First-principles data

crystal	theory	remark	result
amorphous N31C30Si30H9 at 2.848 g/cm³	r2SCAN+rVV10	a learned potential made the glass	tensile modulus 264 GPa; mean coordination number ⟨r⟩ 3.47; mean bond length 1.706 angstrom; energy of formation ΔEf -0.406 eV/atom; P 2.1 GPa
non-crystalline Si₂₄.₂Al₁₄.₄Y₂.₅O₂₉.₅N₂₉.₅	r2SCAN+rVV10	a learned potential made the glass	density (d) 3.156 g/cm³; tensile modulus 178 GPa; mean cationic coordination number ⟨CN⟩ 4.32; mean bond length 1.825 angstrom; energy of formation ΔEf -2.09 eV/atom
non-crystalline silicon-arsenic-antimony-sulfur (11.5 at.% Si, 24 at.% As, 11 at.% Sb and 53.5 at.% S)	HSE	a learned potential made the glass	calculated bandgap energy with band tails omitted 2.66 eV
non-crystalline antimony-tellurium-selenium (6 at.% Sb, 34 at.% Te and 60 at.% Se)	r2SCAN with HSE06's shift	a learned potential made the glass	refractive index (1550 nm) 4.017
non-crystalline Al₂₂.₈Si₁₇.₂O₄₃.₃N₁₆.₈	r2SCAN+rVV10	a learned potential made the glass	density (d) 2.930 g/cm³; tensile modulus 157 GPa; mean cationic coordination number ⟨CN⟩ 4.19; mean bond length 1.763 angstrom; energy of formation ΔEf -2.50 eV/atom
non-crystalline Al₂₇.₇Si₆.₅Hf₃.₈O₆₂	r2SCAN with HSE06's shift	a learned potential made the glass	calculated Tauc gap 6.07 eV; refractive index (633 nm) 1.692
amorphous Zn56Ge28Sn11Al5 oxide	r²SCAN	a learned potential made the glass	static dielectric constant ε0 12.5
non-crystalline La₂₁.₁Nb₁₃.₅O₆₅.₄	r²SCAN	a learned potential made the glass	static dielectric constant ε0 23.7